Computed values

r2SCAN+rVV10 predicts that Ca2SnS4 (Pmn21) has an average volume per atom of 25.9 Å³/atom.
r2SCAN meta-GGA predicts that Ba2NiAlN3 (Pca21) has an average volume per atom of 17.8 Å³/atom.
r2SCAN meta-GGA predicts that CaHgO2 (R-3m) (nonmagnetic calculation) has an average volume per atom of 17.2 Å³/atom.
r2SCAN meta-GGA gives SrGaS3 (C2) an average volume per atom of 24.1 Å³/atom.